DFT results

Calculations on the (100) surface of ZrCoSi (space group P4/nmm) (5.6 Å film) with MACE-MPA-0 (machine-learned potential) yield a γ_surf of 2.39 J m⁻².

With optB88-vdW, we obtain for CaIn2Ge2(11-20) (space group #164) (t_film = 8.9 Å) (remark: doubtful: it includes the strain energy of another functional's geometry) a γ_surf of 0.69 J m⁻².

With r2SCAN+SOC, we obtain for PtCu2(11-20) (space group #164) (t_film = 5.3 Å) (remark: doubtful: it includes the strain energy of another functional's geometry) a γ_surf of 1.95 J m⁻².

Calculations on the (110) surface of Mg4ScSe5 (space group I4/mmm) (10.8 Å film) with HSE06 (remark: doubtful: it includes the strain energy of another functional's geometry) yield a γ_surf of 0.39 J m⁻².

Calculations on SbAlTe3(0 1 0) (space group #11) (t_film = 6.1 Å) with SCAN (remark: doubtful: it includes the strain energy of another functional's geometry) yield a γ_surf of 0.27 J m⁻².

Calculations on the (10-10) surface of LuCuIn (space group P-62m) (18.9 Å film) with r2SCAN+D3(BJ)-ATM yield a γ_surf of 1.73 J m⁻².

Calculations on Y2LuScO6(11-20) (space group #187) (t_film = 5.4 Å) with HSE06 yield a γ_surf of 1.38 J m⁻².

With r2SCAN, we obtain for LaRhIn2(0 0 1) (space group #63) (t_film = 11.9 Å) a γ_surf of 1.17 J m⁻².